Crystal  Symmetry  System  Method  Remark  E_vac − E_CBM [eV]
SnF2  P41212  (001) surface, 10.6 Å film  PBE  -  2.32
SnGe2C3(010) slab  #44  5.0 Å film with H-terminated surfaces  PBEsol  -  1.92
boron nitride  -  aluminum-on-boron substitution (Al_{B}) in a sheet, 1 of 16 replaced  HSE06  doubtful  1.72
SiGe3(010) slab  #44  19.6 Å film with H-terminated surfaces  HSE06  -  3.68